First-principles data

| crystal | space group | method | result |
|---|---|---|---|
| η-Zr4Cu2O | - | r2SCAN meta-GGA | mean Bader charge (Zr) 1.05 e; mean Bader charge (Cu) -1.35 e; mean Bader charge (O) -1.50 e |
| Sr3LaTi2O8 | P1 | r²SCAN+U | mean Bader charge (Sr) 1.59 e; mean Bader charge (La) 2.09 e; mean Bader charge (Ti) 2.19 e; mean Bader charge (O) -1.40 e |
| GeAsP | P1 | r²SCAN+rVV10 | mean Bader charge (Ge) 0.35 e; mean Bader charge (As) -0.02 e; mean Bader charge (P) -0.33 e |
| La3Pt4In7 | C2/m | r2SCAN meta-GGA | mean Bader charge (La) 1.56 e; mean Bader charge (Pt) -1.50 e; mean Bader charge (In) 0.19 e |
| Mg2AgBi | P4/mmm | r2SCAN meta-GGA | mean Bader charge (Mg) 1.51 e; mean Bader charge (Ag) -1.93 e; mean Bader charge (Bi) -1.10 e |
| K3IrH6 | Fm-3m | r2SCAN meta-GGA | mean Bader charge (K) 0.80 e; mean Bader charge (Ir) 0.12 e; mean Bader charge (H) -0.42 e |
| Na2Ca3PaS6 | C2/m | r2SCAN meta-GGA | mean Bader charge (Na) 0.86 e; mean Bader charge (Ca) 1.52 e; mean Bader charge (Pa) 2.25 e; mean Bader charge (S) -1.42 e |
| Pb2TiO(AsO4)2 | P2_1/c | r2SCAN meta-GGA | mean Bader charge (Pb) 1.52 e; mean Bader charge (Ti) 2.36 e; mean Bader charge (As) 2.81 e; mean Bader charge (O) -1.23 e |
| CsK2TlI4 | P2/m | r²SCAN+rVV10 | mean Bader charge (Cs) 0.80 e; mean Bader charge (K) 0.83 e; mean Bader charge (Tl) 0.62 e; mean Bader charge (I) -0.77 e |
| LaScIn2 | Fm-3m | r2SCAN meta-GGA | mean Bader charge (La) 1.15 e; mean Bader charge (Sc) 1.34 e; mean Bader charge (In) -1.25 e |
| Ni3Cu | Pmmm | r2SCAN meta-GGA | mean Bader charge (Ni) -0.01 e; mean Bader charge (Cu) 0.02 e |
| Ti3Zn2In | P4/mmm | r2SCAN meta-GGA | mean Bader charge (Ti) 0.98 e; mean Bader charge (Zn) -1.07 e; mean Bader charge (In) -0.82 e |
| PdAuGa3 | Immm | r2SCAN meta-GGA | mean Bader charge (Pd) -0.76 e; mean Bader charge (Au) -0.75 e; mean Bader charge (Ga) 0.50 e |
| CeNpAsO | P21 | r²SCAN+rVV10 | mean Bader charge (Ce) 1.70 e; mean Bader charge (Np) 1.36 e; mean Bader charge (As) -1.66 e; mean Bader charge (O) -1.39 e |
| ScZn3P3 | P6_3/mmc | r2SCAN meta-GGA | mean Bader charge (Sc) 1.74 e; mean Bader charge (Zn) 0.67 e; mean Bader charge (P) -1.25 e |
| La5CoSi2 | Pbam | r2SCAN meta-GGA | mean Bader charge (La) 1.10 e; mean Bader charge (Co) -1.69 e; mean Bader charge (Si) -1.90 e |
| Zr5Ga3S | P6_3/mcm | r2SCAN meta-GGA | mean Bader charge (Zr) 1.27 e; mean Bader charge (Ga) -1.62 e; mean Bader charge (S) -1.50 e |
| RbBaNpO4 | I4mm | r²SCAN+U | mean Bader charge (Rb) 0.83 e; mean Bader charge (Ba) 1.59 e; mean Bader charge (Np) 2.63 e; mean Bader charge (O) -1.26 e |
| NaCaCoF6 | C2 | r²SCAN+U | mean Bader charge (Na) 0.91 e; mean Bader charge (Ca) 1.71 e; mean Bader charge (Co) 2.00 e; mean Bader charge (F) -0.77 e |
| Cs2RbKV2O7 | C2/m | r2SCAN meta-GGA | mean Bader charge (Cs) 0.86 e; mean Bader charge (Rb) 0.87 e; mean Bader charge (K) 0.88 e; mean Bader charge (V) 2.21 e; mean Bader charge (O) -1.13 e |
| Hf2Se3S3 | Pm | r²SCAN+rVV10 | mean Bader charge (Hf) 2.08 e; mean Bader charge (Se) -0.81 e; mean Bader charge (S) -0.58 e |
| Ca2InGe | Amm2 | r2SCAN meta-GGA | mean Bader charge (Ca) 1.37 e; mean Bader charge (In) -1.11 e; mean Bader charge (Ge) -1.62 e |
| LiGaS2 | Pna21 | r2SCAN meta-GGA | mean Bader charge (Li) 0.89 e; mean Bader charge (Ga) 1.34 e; mean Bader charge (S) -1.12 e |
| inverse spinel NiAl2O4 | P4_122 | r²SCAN+U | mean Bader charge (Ni) 1.31 e; mean Bader charge (Al) 2.58 e; mean Bader charge (O) -1.62 e |
| PbYGaCl6 | P42nm | r²SCAN+rVV10 | mean Bader charge (Pb) 1.37 e; mean Bader charge (Y) 2.18 e; mean Bader charge (Ga) 0.78 e; mean Bader charge (Cl) -0.72 e |
| Mn2RhIr | I4/mmm | r2SCAN meta-GGA | mean Bader charge (Mn) 0.80 e; mean Bader charge (Rh) -0.58 e; mean Bader charge (Ir) -1.02 e |
| Ba3AsAt2 | C2/m | r²SCAN+rVV10 | mean Bader charge (Ba) 1.25 e; mean Bader charge (As) -1.98 e; mean Bader charge (At) -0.89 e |
| SrGa4Te7 | Pmn2_1 | r²SCAN+rVV10 | mean Bader charge (Sr) 1.55 e; mean Bader charge (Ga) 0.68 e; mean Bader charge (Te) -0.61 e |
| RbSrCoH6 | F-43m | r2SCAN meta-GGA | mean Bader charge (Rb) 0.76 e; mean Bader charge (Sr) 1.59 e; mean Bader charge (Co) 0.43 e; mean Bader charge (H) -0.46 e |
| ZrCoP | P63/mmc | r2SCAN meta-GGA | mean Bader charge (Zr) 1.74 e; mean Bader charge (Co) -0.59 e; mean Bader charge (P) -1.15 e |
| C17H11CoN3O4 | Pc | r²SCAN+rVV10 | mean Bader charge (Co) 1.39 e; mean Bader charge (C) 0.38 e; mean Bader charge (O) -1.25 e; mean Bader charge (N) -1.33 e; mean Bader charge (H) 0.11 e |
| LuMo6S8 | R-3 | r2SCAN meta-GGA | mean Bader charge (Lu) 2.05 e; mean Bader charge (Mo) 0.98 e; mean Bader charge (S) -0.99 e |